First-principles data

MS0 run on ScZrFeSiGe [Cm, monoclinic] (remark: doubtful: it includes the strain energy of another functional's geometry) finished: mixing enthalpy with respect to C2/m ScZrFeGe2 and C2/m ScZrFeSi2 = 2.549 meV/atom